According to r2SCAN meta-GGA, a Ba₂NbO(PO₄)₂F(100) slab [P2₁, No. 4] has an ionization energy of 6.10 eV.